Calculated properties

Q: What does BEEF-vdW give for Ir3La2MgGe4 (P-4m2)?
A: The DOS near E_F (about ±0.4 eV) is 0.612 states/eV per atom.

Q: What does PBEsol give for the (110) facet of HgBeS2 (I-42d) (3.8 Å film)?
A: The valence band maximum below the vacuum level is 6.43 eV.